Computed values

According to PET-OMat-S (machine-learned potential), Cu₃Zr₂Si (R-3m) (remark: without LO-TO splitting) has a highest Γ-point phonon frequency of 310 cm-1.
According to DFT (PBEsol), Al3AsSb2 (I-4m2) (+1.5% uniaxial strain along [001]) (remark: without LO-TO splitting) has a highest Γ-point phonon frequency of 349 cm-1.
According to DFT (PBEsol), RuWTiC (P-6m2) (remark: without LO-TO splitting) has a highest Γ-point phonon frequency of 685 cm-1.
According to PET-OMAD-S (machine-learned potential), ScBiSe3 (P21/m) (remark: without LO-TO splitting) has a highest Γ-point phonon frequency of 267 cm-1.